Calculated properties

| compound | symmetry | system | method | remark | result |
|---|---|---|---|---|---|
| β-Ga2O3 | - | Se_O defect, on the O site with 4 Ga neighbours at a mean 2.01 Å, net spin 0 μB at charge +6 and 1 μB at charge +5 | r²SCAN | it has rearranged away from the named sites; one charge is never the lowest (negative U); an unsure charge correction | mass-weighted lattice relaxation ΔQ between the +6 and +5 charge states 3.78 amu^½ Å; max. atomic displacement, +6/+5 0.28 Å |
| diamond cubic Si | - | As_Si-Te_Si complex, net spin 1 μB at charge +2 and 0 μB at charge +1 | r²SCAN | it has rearranged away from the named sites; the pair isn't bound at some charges; one charge would lose its carrier to a band | mass-weighted lattice relaxation ΔQ between the +2 and +1 charge states 5.89 amu^½ Å; max. atomic displacement, +2/+1 0.61 Å |
| wurtzite GaN | - | Ta_i defect, net spin 0 μB at charge +5 and 1 μB at charge +4 | HSE06 | the same atoms are lower as another defect; an unsure charge correction | mass-weighted lattice relaxation ΔQ between the +5 and +4 charge states 2.71 amu^½ Å; max. atomic displacement, +5/+4 0.15 Å |
| zinc-blende ZnSe | F-43m, cubic | Au_Zn defect, net spin 1 μB at charge 0 and 0 μB at charge -1 | r²SCAN | - | mass-weighted lattice relaxation ΔQ between the 0 and -1 charge states 2.94 amu^½ Å; max. atomic displacement, 0/-1 0.10 Å |
| wurtzite AlN | P6_3mc, hexagonal | P_N defect, net spin 0 μB at charge +4 and 1 μB at charge +3 | HSE06 | it has rearranged away from the named sites; the same atoms are lower as another defect; an unsure charge correction | mass-weighted lattice relaxation ΔQ between the +4 and +3 charge states 5.11 amu^½ Å; max. atomic displacement, +4/+3 0.73 Å |
| zinc-blende GaP | - | Ga_P defect, net spin 2 μB at charge 0 and 1 μB at charge -1 | r²SCAN | the spin is unsure | mass-weighted lattice relaxation ΔQ between the 0 and -1 charge states 2.05 amu^½ Å; max. atomic displacement, 0/-1 0.12 Å |
| monoclinic ZrO2 | P2_1/c, monoclinic | N_i defect, net spin 1 μB at charge +4 and 0 μB at charge +3, in a metastable form at charge +3 | HSE06 | one charge is never the lowest (negative U) | mass-weighted lattice relaxation ΔQ between the +4 and +3 charge states 2.19 amu^½ Å; max. atomic displacement, +4/+3 0.26 Å |
| MgO | Fm-3m | Co on Mg's site, net spin 0 μB at charge +1 and 1 μB at charge 0, in a metastable form at charge 0 | HISS | the spin is unsure; a lower electronic state was found | mass-weighted lattice relaxation ΔQ between the +1 and 0 charge states 1.50 amu^½ Å; max. atomic displacement, +1/0 0.16 Å |